Calculated properties

Compound & System & Functional & Remark & Result \\
\hline
amorphous Ga$_2$O$_3$ (a-Ga$_2$O$_3$) & O atom (bonded to 3 Ga; 3.09 Å from the defect) (the higher in coupling of 2 such) at an O vacancy (charge +2; the missing O was bonded to 3 Ga; nearest metals Ga at 2.6 Å, Ga at 2.8 Å, Ga at 2.8 Å, Ga at 3.0 Å and Ga at 3.2 Å) & LAK on r2SCAN geometries & such values missed their lab check; a learned potential made the glass & oxygen-17 quadrupolar coupling C_Q 6.79 MHz \\
In-Ga-Zn oxide (amorphous, 5:1:6 metal atomic ratio) & O atom (bonded to 2 In and 1 Zn; 3.42 Å from the defect) at interstitial H (charge +1; as a hydroxyl; nearest metals Zn at 2.6 Å, Zn at 2.6 Å, In at 2.6 Å, Zn at 2.8 Å and Zn at 2.8 Å) & LAK on r2SCAN geometries & such values missed their lab check; a learned potential made the glass; includes a lasting rearrangement of the glass & oxygen-17 quadrupolar coupling C_Q 4.62 MHz \\
In-Ga-Zn oxide (amorphous, 4:2:3 metal atomic ratio) & O atom (bonded to 2 In, 1 Ga and 1 Zn; 3.15 Å from the defect) at an O vacancy holding one H (charge +1; as H on metal; the missing O was bonded to 3 In; nearest metals In at 2.1 Å, In at 2.2 Å, In at 2.4 Å, In at 3.1 Å and In at 3.2 Å) & DFT (r2SCAN) & such values missed their lab check; a learned potential made the glass; the sign means little, as η is near 1 & oxygen-17 quadrupolar coupling C_Q -2.67 MHz; asymmetry parameter η of the electric field gradient tensor 0.90 \\
In-Ga-Zn oxide (amorphous, 1:3:6 metal atomic ratio) & O atom (bonded to 1 In and 3 Zn; 3.22 Å from the defect) at an O vacancy holding one H (charge -1; as H on metal; the missing O was bonded to 1 In, 1 Ga and 1 Zn; nearest metals Ga at 2.1 Å, Zn at 2.3 Å, Zn at 3.1 Å, In at 3.4 Å and Zn at 3.5 Å) & DFT (r2SCAN) & such values missed their lab check; a learned potential made the glass; it may ionize in a larger cell; metals trap two of the electrons, and in HSE06 such forms are almost never as stable as charge +1 & oxygen-17 quadrupolar coupling C_Q 2.64 MHz; asymmetry parameter η of the electric field gradient tensor 0.46 \\
reduced-density amorphous InGaZnO$_4$ (ρ = 5.53 g cm⁻³) & O atom (bonded to 1 Ga and 2 Zn; 3.54 Å from the defect) at an O vacancy holding one H (charge -1; as H on metal; the missing O was bonded to 1 In, 2 Ga and 1 Zn; nearest metals Ga at 1.8 Å, In at 2.5 Å, Ga at 2.5 Å, Zn at 2.7 Å and Zn at 2.9 Å) & LAK on r2SCAN geometries & such values missed their lab check; a learned potential made the glass; it may ionize in a larger cell; metals trap two of the electrons, and in HSE06 such forms are almost never as stable as charge +1; includes a lasting rearrangement of the glass & oxygen-17 quadrupolar coupling C_Q -4.45 MHz \\
amorphous oxide of In and Zn in the atomic ratio 2:1 & O atom (bonded to 4 In at 2.16 to 2.37 Å), defect-free quenched configuration #2 & HSE06 on r2SCAN geometries & such values missed their lab check; a learned potential made the glass & oxygen-17 quadrupolar coupling C_Q -2.73 MHz \\
amorphous Ga-Zn oxide (Ga:Zn = 1:2) & O atom (bonded to 1 Ga and 2 Zn; to 1 Ga and 3 Zn without the defect; 2.82 Å from the defect) at interstitial H (charge -1; as H on metal; nearest metals Ga at 1.5 Å, Zn at 2.2 Å, Zn at 2.3 Å, Zn at 2.9 Å and Zn at 3.4 Å) & DFT (r2SCAN) & such values missed their lab check; a learned potential made the glass; usually not the lowest form at this charge & oxygen-17 quadrupolar coupling C_Q 4.56 MHz; asymmetry parameter η of the electric field gradient tensor 0.17 \\
In-Ga-Zn oxide (amorphous, 10:1:1 metal atomic ratio) & O atom (bonded to 3 In; 3.36 Å from the defect) at an O vacancy holding one H (charge -1; as H on metal; the missing O was bonded to 3 In and 1 Zn; nearest metals In at 1.7 Å, In at 2.0 Å, In at 2.3 Å, In at 3.5 Å and In at 3.9 Å) & DFT (r2SCAN) & such values missed their lab check; a learned potential made the glass; it may ionize in a larger cell; metals trap two of the electrons, and in HSE06 such forms are almost never as stable as charge +1 & oxygen-17 quadrupolar coupling C_Q 5.87 MHz; asymmetry parameter η of the electric field gradient tensor 0.39 \\
amorphous In-Ga-Zn oxide (In:Ga:Zn = 1:2:1) & O atom (bonded to 1 In and 2 Ga; 2.81 Å from the defect) at an O vacancy (charge +2; the missing O was bonded to 2 In and 1 Ga; nearest metals In at 2.4 Å, Ga at 2.6 Å, Ga at 2.8 Å, In at 3.0 Å and Ga at 3.2 Å) & LAK on r2SCAN geometries & such values missed their lab check; a learned potential made the glass & oxygen-17 quadrupolar coupling C_Q 4.42 MHz \\
amorphous oxide of In and Ga in the atomic ratio 3:1 & O atom (neighbours In at 2.18 Å (which has 5 O), In at 2.20 Å (6 O), In at 2.22 Å (5 O), In at 2.40 Å (6 O); 2.4 Å from the defect) at an O vacancy holding one H (charge +1; as H on metal; the missing O was bonded to 4 In; nearest metals In at 2.0 Å, In at 2.4 Å, In at 2.5 Å, In at 2.6 Å and In at 3.2 Å) & HSE06 on r2SCAN geometries & such values missed their lab check; a learned potential made the glass & oxygen-17 quadrupolar coupling C_Q -1.63 MHz; asymmetry parameter η of the electric field gradient tensor 0.48 \\
amorphous oxide of In and Zn in the atomic ratio 1:5 & O atom (bonded to 4 Zn; 2.21 Å from the defect) at an O vacancy holding two H (charge +2; as one H on metal and a hydroxyl; the missing O was bonded to 1 In and 3 Zn; nearest metals Zn at 1.9 Å, Zn at 2.2 Å, In at 2.3 Å, Zn at 2.8 Å and Zn at 3.1 Å) & HSE06 on r2SCAN geometries & such values missed their lab check; a learned potential made the glass & oxygen-17 quadrupolar coupling C_Q 3.17 MHz \\
In-Ga-Zn oxide (amorphous, 1:3:2 metal atomic ratio) & O atom (bonded to 1 In, 1 Ga and 1 Zn; 3.61 Å from the defect) at an O vacancy (charge +2; the missing O was bonded to 2 In, 1 Ga and 1 Zn; nearest metals In at 2.1 Å, Ga at 2.2 Å, Zn at 2.5 Å, Zn at 3.6 Å and In at 3.6 Å) & DFT (r2SCAN) & such values missed their lab check; a learned potential made the glass & oxygen-17 quadrupolar coupling C_Q 4.45 MHz; asymmetry parameter η of the electric field gradient tensor 0.48 \\
amorphous oxide of In and Zn in the atomic ratio 1:3 & O atom (bonded to 3 In and 1 Zn; 3.90 Å from the defect) at interstitial H (charge +1; as a hydroxyl; nearest metals Zn at 2.5 Å, In at 2.6 Å, Zn at 2.6 Å, Zn at 2.6 Å and Zn at 2.6 Å) & DFT (r2SCAN) & such values missed their lab check; a learned potential made the glass; the sign means little, as η is near 1 & oxygen-17 quadrupolar coupling C_Q -1.85 MHz; asymmetry parameter η of the electric field gradient tensor 0.92 \\
amorphous In-Ga-Zn oxide (In:Ga:Zn = 5:1:3) & O atom (bonded to 4 In; 3.38 Å from the defect) at an O vacancy holding one H (charge -1; as H on metal; the missing O was bonded to 1 Ga and 2 Zn; nearest metals In at 1.6 Å, In at 1.8 Å, Zn at 1.9 Å, Zn at 3.5 Å and In at 3.6 Å) & LAK on r2SCAN geometries & such values missed their lab check; a learned potential made the glass; it may ionize in a larger cell; metals trap two of the electrons, and in HSE06 such forms are almost never as stable as charge +1 & oxygen-17 quadrupolar coupling C_Q 1.43 MHz \\
amorphous In-Ga-Zn oxide (In:Ga:Zn = 3:1:2) & O atom (bonded to 2 In and 2 Zn at 1.95 to 2.21 Å), defect-free, quenched sample 3 & HSE06 on r2SCAN geometries & such values missed their lab check; a learned potential made the glass & oxygen-17 quadrupolar coupling C_Q 0.82 MHz \\
amorphous Ga-Zn oxide (Ga:Zn = 2:1) & O atom (bonded to 3 Ga; 2.53 Å from the defect) at interstitial H (charge -1; as H on metal; nearest metals Ga at 1.7 Å, Ga at 1.8 Å, Ga at 3.2 Å, Ga at 3.3 Å and Ga at 3.6 Å) & DFT (r2SCAN) & such values missed their lab check; a learned potential made the glass; usually not the lowest form at this charge; includes a lasting rearrangement of the glass & oxygen-17 quadrupolar coupling C_Q 5.99 MHz; asymmetry parameter η of the electric field gradient tensor 0.34 \\